Calculated properties

At the DFT-r2SCAN level, Zr5Sr2Ba2O14 in Cmmm shows a net magnetic moment μ of 0.00 Bohr magnetons per atom.

At the r2SCAN+rVV10 level, IBr in Cmcm shows a net magnetic moment μ of 0.00 Bohr magnetons per atom.

At the r2SCAN+rVV10 level, CuTiGe in I4/mmm shows a net magnetic moment μ of 0.00 Bohr magnetons per atom.

According to r2SCAN+U, Cr15LiO16 in Pmmm has a net magnetic moment μ of 0.09 Bohr magnetons per atom.

According to r2SCAN+U, LiFeO(AsO4) in P2/c has a net magnetic moment μ of 0.00 Bohr magnetons per atom.

According to DFT-PBE, SnLi2F6 in Immm has a net magnetic moment μ of 0.00 Bohr magnetons per atom.

At the DFT-r2SCAN level, RuBaKO4 in P4/nmm shows a net magnetic moment μ of 0.00 Bohr magnetons per atom.

According to r2SCAN+rVV10, KMnTe2 in I-4m2 has a net magnetic moment μ of 1.00 Bohr magnetons per atom.

At the PBE+D3 level, SbF3 in Ama2 shows a net magnetic moment μ of 0.00 Bohr magnetons per atom.

According to DFT-r2SCAN, BiSnCs2As in C2/m has a net magnetic moment μ of 0.00 Bohr magnetons per atom.

According to r2SCAN+D3, needle-like HfSrSe3 in Pnma has a net magnetic moment μ of 0.00 Bohr magnetons per atom.

According to DFT-r2SCAN, GaZnFe6 in P4/mmm has a net magnetic moment μ of 1.89 Bohr magnetons per atom.